* Ni at the Σ13 (431)[-111] symmetric tilt grain boundary in bcc Mo, 0.99 solute atoms per nm²: DFT-PBEsol (remark: the same calculation in r2SCAN missed its lab check) E_seg at the most stable site (reference: most stable site in bulk Mo, negative = bound) -1.00 eV
* diffusion of Nb along the Mo(110)–TiN(111) coincidence boundary, TiN being Ti-terminated, domain-matched at 14:13 surface unit cells, 0.8° twist, TiN carrying strains of 0.2% and -2.7%: DFT-r2SCAN (remark: this method missed its lab check; an idealized interface) ΔE_seg (reference: most stable solute site in bulk Mo, negative = segregation favored) 0.07 eV